DFT results

In experiments on PbMg2 (Fm-3m), the Debye temperature is 274 K.
Task: estimate the LAK result for antifluorite PbMg2.
Answer: compressional wave velocity vp 3.74 km s⁻¹, shear wave velocity 2.31 km s⁻¹ and Debye temperature 250 K

Experiment gives HfN (Fm-3m) a Debye temperature of 421 K (B1, calorimetric, computed per mole of metal atoms only, low-temperature specific heat).
Task: estimate the BEEF-vdW result for rock salt HfN (#225).
Answer: compressional wave velocity vp 5.88 km s⁻¹, shear wave velocity 3.33 km s⁻¹ and Debye temperature 478 K

Task: estimate the optB86b-vdW result for CaMn2O4 (Pbcm).
Answer: compressional wave velocity vp 6.71 km s⁻¹, shear wave velocity 3.89 km s⁻¹ and Debye temperature 578 K